DFT results

[DFT (PBE)] α-Sn in Fd-3m: unit cell dimension a = 6.655 Å, mass density = 5.351 g cm⁻³, ⟨d_NN⟩ = 2.882 Å, average nearest-neighbor distance around Sn (CN = 4) = 2.882 Å; vs observed: a = 6.46 Å (gray tin, diamond, 298 K), density 5.75 g/cm³ (grey tin, 293 K)